Computed values

Compound, Symmetry, Case, Theory, Result, experiment
rhombohedral BiEu3O6, #146, -, r²SCAN+rVV10, ρ_calc 8.10 g/cc; E_coh 5.36 eV per atom, -
rhombohedral K3B12H12I, #166, -, r2SCAN, ρ_calc 1.91 g/cc; energy above the lowest-energy combination of other phases 6 meV/atom; E_coh 4.29 eV per atom, -
monoclinic VNa5O4F2, #4, -, r2SCAN, ρ_calc 2.59 g/cc; energy above the lowest-energy combination of other phases 37 meV/atom; E_coh 4.44 eV per atom, -
TaNiOs2, Pnma, -, r2SCAN, ρ_calc 18.38 g/cc; E_coh 7.45 eV per atom; density of states at the Fermi level 0.63 per eV per atom, -
cubic Mg3NF3, #221, -, r²SCAN+rVV10, ρ_calc 3.24 g/cc; energy above the lowest-energy combination of other phases -16 meV/atom; E_coh 4.70 eV per atom, "density 3.18 g/cm³ (cubic, X-ray density, powder X-ray diffraction)"
rhombohedral LuNaO2, #166, -, r2SCAN, ρ_calc 7.31 g/cc; E_coh 5.83 eV per atom, -
Hf4Rh7Ga6, Im-3m, -, r2SCAN, ρ_calc 11.47 g/cc; energy above the lowest-energy combination of other phases 91 meV/atom; E_coh 5.53 eV per atom; density of states at the Fermi level 0.81 per eV per atom, -
orthorhombic VCr3O8, #71, -, r2SCAN, ρ_calc 4.86 g/cc; energy above the lowest-energy combination of other phases 26 meV/atom; E_coh 5.47 eV per atom; density of states at the Fermi level 0.18 per eV per atom, -
cubic InKCs2Br6, #225, -, r²SCAN+rVV10, ρ_calc 4.00 g/cc; energy above the lowest-energy combination of other phases 24 meV/atom; E_coh 3.06 eV per atom, -
monoclinic V2CrI6, #12, -, r²SCAN+rVV10, ρ_calc 5.24 g/cc; energy above the lowest-energy combination of other phases 10 meV/atom; E_coh 3.24 eV per atom, -
tetragonal chromium niobate (CrNbO4), #109, -, PBE, ρ_calc 5.24 g/cc; energy above the lowest-energy combination of other phases 19 meV/atom; E_coh 6.29 eV per atom, -
monoclinic NiFeSi2, #4, -, r2SCAN, ρ_calc 6.58 g/cc; energy above the lowest-energy combination of other phases 6 meV/atom; E_coh 5.05 eV per atom; density of states at the Fermi level 0.13 per eV per atom, -
TiAl2Si, I-4m2, -, r2SCAN, ρ_calc 3.69 g/cc; energy above the lowest-energy combination of other phases 17 meV/atom; E_coh 4.55 eV per atom; density of states at the Fermi level 0.22 per eV per atom, -
tetragonal BeNi4B, #97, -, r2SCAN, ρ_calc 7.98 g/cc; energy above the lowest-energy combination of other phases 40 meV/atom; E_coh 5.04 eV per atom; density of states at the Fermi level 0.59 per eV per atom, -
hexagonal BiRaNa, #189, -, r²SCAN+rVV10, ρ_calc 6.53 g/cc; energy above the lowest-energy combination of other phases -70 meV/atom; E_coh 2.67 eV per atom, -
monoclinic HgBaBO3, #12, -, r2SCAN, ρ_calc 6.03 g/cc; energy above the lowest-energy combination of other phases 30 meV/atom; E_coh 5.14 eV per atom, -
L21 AlMnCu2, -, -, PBEsol, ρ_calc 6.96 g/cc; density of states at the Fermi level 0.33 per eV per atom, "density 6.6 g/cm³ (β, ordered Heusler, calculated from X-ray structure)"
rhombohedral BiBa2At, #166, -, r2SCAN, ρ_calc 5.88 g/cc; energy above the lowest-energy combination of other phases -37 meV/atom, -
Ti2FeSi2, C2/m, -, r2SCAN, ρ_calc 4.94 g/cc; energy above the lowest-energy combination of other phases 60 meV/atom; E_coh 5.32 eV per atom; density of states at the Fermi level 0.42 per eV per atom, -
cubic FeK2RbF6, #225, -, r²SCAN+U, ρ_calc 3.00 g/cc; energy above the lowest-energy combination of other phases 86 meV/atom, -
double perovskite bismuth iron chromium oxide, -, -, r²SCAN+rVV10, ρ_calc 8.59 g/cc; energy above the lowest-energy combination of other phases 13 meV/atom; E_coh 4.80 eV per atom, -
triclinic Fe10Rb4O17, #2, -, r2SCAN, ρ_calc 4.48 g/cc; energy above the lowest-energy combination of other phases 50 meV/atom; E_coh 4.85 eV per atom; density of states at the Fermi level 0.17 per eV per atom, -
orthorhombic copper silver selenide (AgCuSe), #19, -, r2SCAN, ρ_calc 7.78 g/cc; energy above the lowest-energy combination of other phases 50 meV/atom; E_coh 3.20 eV per atom, AgCuSe (eucairite): density 7.7 g/cm³
monoclinic PuSrO4, #12, -, r2SCAN, ρ_calc 8.04 g/cc; E_coh 5.68 eV per atom, "PuSrO4 (rhombohedral, R-3m): density 7.72 g/cm³"
corundum-type cobalt(III) oxide, -, -, r2SCAN, ρ_calc 6.54 g/cc; energy above the lowest-energy combination of other phases -39 meV/atom; E_coh 4.92 eV per atom, Co2O3 (hexagonal): density 5.18 g/cm³
rhombohedral CaLi4As2, #166, -, r2SCAN, ρ_calc 2.88 g/cc; energy above the lowest-energy combination of other phases 6 meV/atom; E_coh 3.01 eV per atom, -
cubic lead sulfide (PbS), #221, -, r²SCAN+rVV10, ρ_calc 8.41 g/cc; energy above the lowest-energy combination of other phases 241 meV/atom; E_coh 3.52 eV per atom; density of states at the Fermi level 0.22 per eV per atom, "PbS (NaCl type, Fm-3m): cohesive energy 135.9 kcal/mol; PbS (galena, Fm-3m): density 7.597 g/cm³ (at STP)"
PdSnF6, R-3, -, r2SCAN, ρ_calc 5.00 g/cc; energy above the lowest-energy combination of other phases -58 meV/atom; E_coh 3.81 eV per atom, -
tetragonal TaRb3Se4, #114, -, PBE, ρ_calc 4.10 g/cc; energy above the lowest-energy combination of other phases -196 meV/atom; E_coh 3.75 eV per atom, -
Sb2O5, C2/c, -, PBE, ρ_calc 6.34 g/cc; energy above the lowest-energy combination of other phases -62 meV/atom; E_coh 4.19 eV per atom, "density 6.7 g/cm³, cohesive energy 4.2 eV per atom"
cubic AcB6, #221, spin polarization neglected, PBE, ρ_calc 6.53 g/cc; E_coh 6.42 eV per atom; density of states at the Fermi level 0.11 per eV per atom, -
Sr5Au2O8, I4/mmm, -, r2SCAN, ρ_calc 7.06 g/cc; energy above the lowest-energy combination of other phases -32 meV/atom; E_coh 4.77 eV per atom, -